According to HSE03, In2PSb [P3m1] (P3m1 order with 38% unlike pairs) has a calculated band gap of 0.00 eV.

At the PBE level, ScPd4AuZn2 [R-3m] shows a density of states within about 0.2 eV of the Fermi level of 0.467 states/eV per atom.